Compound, System, Functional, Remark, Result
amorphous In-Ga-Zn oxide (In:Ga:Zn = 1:1:2), "Zn atom (bonded to 5 O; 3.48 Å from the defect) at an O vacancy (charge +2; the missing O was bonded to 2 In and 2 Zn; nearest metals Zn at 1.7 Å, In at 2.6 Å, Ga at 3.0 Å, Zn at 3.1 Å and Zn at 3.2 Å)", r2SCAN, such values missed their lab check; a learned potential made the glass; includes a lasting rearrangement of the glass, electric quadrupole interaction constant C_Q(⁶⁷Zn) 35.6 MHz; quadrupole asymmetry parameter η 0.33
decomposition of adsorbed SiHOC(CH₃)(CHC(CH₃)(O)) to adsorbed SiOC(CH₃)(CHC(CH₃)(O)) and an adsorbed hydrogen atom on the silicon-terminated (011) surface of PtSi (indexed with b < a < c), -, harmonic transition-state theory on rev-vdW-DF2, this method missed its lab check on barriers, "log10 of the forward rate constant in s⁻¹ at 200 °C 8.4; log10 of the forward rate constant in s⁻¹ at 300 °C 9.4; log10 of the forward rate constant in s⁻¹ at 400 °C 10.0; log10 of the reverse rate constant in s⁻¹ at 300 °C, per site at unit coverages 7.7"
wurtzite AlN with Mg on 8.33% of the cation sites and Zr on 8.33% of the cation sites, "(0001) film at 0% biaxial strain, one quasi-random Al40Mg4Zr4N48 cell", r2SCAN+rVV10, -, average Z*_Born(Al) for directions perpendicular to c 2.57 e; mean Z*zz of Al (z ∥ c) 2.73 e; average Z*_Born(Mg) for directions perpendicular to c 1.83 e; mean Z*zz of Mg (z ∥ c) 2.07 e; average Z*_Born(Zr) for directions perpendicular to c 3.81 e; mean Z*zz of Zr (z ∥ c) 4.20 e
gaseous MoCl5(NCO), name: pentachloro(isocyanato)molybdenum, ωB97X-D3(BJ), -, Mo Hirshfeld charge 0.79 e; least positive Hirshfeld charge at a single Cl center -0.16 e; highest net charge on an individual chlorine atom from Hirshfeld population analysis -0.13 e; Hirshfeld charge on the isocyanato ligand -0.12 e